DFT results

Calculations on Ge<sub>Al</sub>–Zr<sub>Al</sub> in α-alumina (charge -1, spin 1/2, about C3 symmetry, nucleus: O with 4 Al at 1.86 to 1.98 Å, 3.03 Å from the atom with the most spin, mean of 3 alike) with r2SCAN on HSE06 geometries yield a ¹⁷O C<sub>Q</sub> of 2.16 MHz and a local spin population from Voronoi analysis of 0.027 electrons.

With PBEsol on HSE06 geometries, we obtain for N on O's site next to N on O's site in HfO2 (space group Pca21) (charge +3, spin 1/2, on the O site with 3 Hf at a mean 2.10 Å and the O site with 4 Hf at a mean 2.18 Å, about C1 symmetry, nucleus: O with 4 Hf at 2.14 to 2.28 Å, 4.39 Å from the atom with the most spin) (remark: the electron may be partly the host's own; the sign means little, as η is near 1) a ¹⁷O C<sub>Q</sub> of -0.64 MHz.